Computed values

compound, symmetry, theory, result, measured
MgTi(BO3)2, R-3, DFT (r2SCAN), density 3.46 g/cm³; energy above competing phases 15 meV/atom; cohesive energy 6.50 eV/atom, -
orthorhombic SmScO3 (samarium scandium oxide), "Pnma, No. 62", DFT (r2SCAN), density 6.37 g/cm³; energy above competing phases -24 meV/atom, -
orthorhombic Lu2ZrS5, "Pnma, No. 62", r²SCAN+rVV10, density 6.41 g/cm³; energy above competing phases 19 meV/atom; cohesive energy 5.93 eV/atom, -
orthorhombic IrAsS, "Pbca, No. 61", r²SCAN+rVV10, density 10.05 g/cm³; energy above competing phases 28 meV/atom; cohesive energy 5.27 eV/atom, "IrAsS (pyrite type, Pa-3): density 10.23 g/cm³ (298 K, X-ray density)"